First-principles data

crystal	case	method	remark	result
short-circuited Ag/KNbO3/Ag heterostructure (tetragonal P4mm film, all layers (001)-oriented)	17 cation planes thick, ending in KO, fcc Ag strained to fit the film, abrupt single-domain model	PBEsol on r2SCAN+rVV10 geometries	the same calculation in r2SCAN+rVV10 missed its lab check; sensitive to the k-mesh; carriers spilled into the film in r2SCAN+rVV10, so barriers and fields reflect a pinned band edge, not the interface; includes any change in the interface's bonding	change in electron Schottky barrier height on polarization reversal (P away from minus toward the electrode) 0.63 eV
Σ41 (338)[1-10] symmetric tilt grain boundary in bcc W	-	DFT-PBEsol	the same calculation in r2SCAN missed its lab check	GBE (grain boundary energy) 2.356 J m-2
Hf(MeCp)2Me(OMe) adsorbed on bare TiN(100)	coverage 0.56 per nm², intact	r2SCAN+rVV10	-	deformation energy of the substrate 0.13 eV; energy cost of distorting the adsorbate from its free geometry to its adsorbed geometry 0.39 eV; interaction energy of the deformed adsorbate and surface -1.92 eV; E_c^nl contribution to E_ads -0.95 eV
InGaZnO4 quenched into the amorphous state at 3 K ps⁻¹	O atom (bonded to 1 Ga and 3 Zn at 1.88 to 2.09 Å), defect-free, quenched sample 8	r2SCAN with semicore states	such values missed their lab check; a learned potential made the glass	electric quadrupole coupling constant C_Q of the O-17 nucleus 1.93 MHz
interstitial metal atom, Co, in a-SiN:H with hydrogen concentration of 20 at.%	charge +1, mean over cells	HSE06 on r2SCAN geometries	not checked against measurements; the glass is a bond-switching model	diffusion barrier for 10 Å of travel starting at the global-minimum site 1.45 eV
amorphous GeO2	reaction Ge-O + HF → Ge-F + H-O of one molecule with one Ge-O bond, lowest found in a search over such bonds	r2SCAN+rVV10	this method missed its lab check on reaction energies; a learned potential made the glass	Δ_rE relative to the infinitely separated molecule and glass, negative if exoergic -1.03 eV
the reaction RhCl(PF3)2* → Rh(PF3)2* + Cl* on Rh(111) precovered with 5.1 H per nm²	1.57 nm² cell	harmonic transition-state theory on optB88-vdW//rev-vdW-DF2	the same calculation in rev-vdW-DF2 missed its lab check on clean surfaces' barriers; may be too fast, as any rise to the separated fragments isn't counted	common logarithm of the reaction probability per surface collision from the gas phase at 300 °C, layer blocking not included 0.0
surface-hydroxylated m-HfO2(-111) (2.3 OH_t and 2.3 OH_br per nm²)	C atom (in C4H12HfN2; bonded to 3 H and N; one of 4 alike) of the adsorbed product of the step O-H* + O-Hf(NMe2)3* → (O)2Hf(NMe2)2* + HNMe2 (earlier: Hf(NMe2)4 binds at O-H and loses NMe2 as HNMe2), coverage 0.76 per nm²	r2SCAN on r2SCAN+rVV10 geometries	the product may have lower forms	Bader atomic charge q(C) in the electronic ground state 0.36 e; Q_Bader of C (final state, incl. core-hole charge) -0.74 e; adsorbate Bader electron gain in the core-hole state (overstates charge transfer) 0.15; initial-state C 1s CLS range over like atoms (max − min) 0.50 eV